DFT results

Co(Cu) (site 1 of 3) in Cu9 Hf1 Mg2 (R3̄m, rhombohedral) (1 out of 36) was studied in r²SCAN (remark: doubtful: the run may have ended in a false, metastable or unconverged electronic or spin state), where its N(E) within ~0.4 eV of EF equals 0.501 states/eV per atom, its total spin magnetic moment of the cell equals 0.000 μ_B and its highest spin moment of any atom equals 0.002 μ_B.
Within r²SCAN, La3YIn4 (P4/mmm) is found to have a N(E) within ~0.4 eV of EF of 0.615 states/eV per atom.
In(Al) in Al12 Re1 (Im3̄, cubic) (x_In = 8.33%) was studied in HSE, where its N(E) within ~0.4 eV of EF equals 0.205 states/eV per atom.
Pd(Cu) (site 2 of 3) in Al6 Co2 Cu3 Ni1 (Cm, monoclinic) (1 out of 9) was studied in AM05, where its N(E) within ~0.4 eV of EF equals 0.387 states/eV per atom and its spin polarization ratio near the Fermi energy equals -0.41 %.
Neutral Pd(Sc) in Cr2 Pd9 Sc1 (P4/mmm, tetragonal) (cell size N_atoms = 48) was studied in GGA-PBEsol (remark: not the ground state), where its N(E) within ~0.4 eV of EF equals 1.147 states/eV per atom, its spin polarization ratio near the Fermi energy equals 37.96 % and its highest spin moment of any atom equals 2.885 μ_B.
Within HSE, La6 P5 S1 (C2/m, monoclinic) is found to have a N(E) within ~0.4 eV of EF of 0.167 states/eV per atom.
Neutral V(Te) (site 2 of 6) in Hf1 Pt1 Te6 Zr1 (P3m1, trigonal) (cell size N_atoms = 36) was studied in MS0 (remark: doubtful: the average over energy may be far from the value at the Fermi level itself, and can even change the other way), where its N(E) within ~0.4 eV of EF equals 0.345 states/eV per atom.
Sc substituting for Y in Ba2YPdO6 (Fm-3m) (1 in 4) was studied in r²SCAN, where its N(E) within ~0.4 eV of EF equals 0.760 states/eV per atom.
Within r²SCAN, neutral Ag(Li) in Ag1 As2 Li1 Ra1 (I4̄m2, tetragonal) (cell size N_atoms = 25) (remark: doubtful: the average over energy may be far from the value at the Fermi level itself, and can even change the other way) is found to have a N(E) within ~0.4 eV of EF of 0.203 states/eV per atom.
Within WC, Se substituting for P in CrPd5P (P4/mmm) (1 in 4) is found to have a N(E) within ~0.4 eV of EF of 0.719 states/eV per atom, a spin polarization ratio near the Fermi energy of 68.56 %, a total spin magnetic moment of the cell of 14.33 μ_B and a highest spin moment of any atom of 3.440 μ_B.
Ag3 In2 La1 (P6₃/mmc, hexagonal) was studied in GGA-PBEsol (remark: doubtful), where its N(E) within ~0.4 eV of EF equals 0.369 states/eV per atom.
Within GGA-PBEsol, neutral Nb(Ti) in C1 N3 Nb3 Ti1 (Pm3̄m, cubic) (cell size N_atoms = 32) is found to have a N(E) within ~0.4 eV of EF of 0.445 states/eV per atom.